Computed values

Crystal, Symmetry, Functional, Energy relative to bcc [meV per atom]
columbium, Fd-3m, EAM (force field), 313.9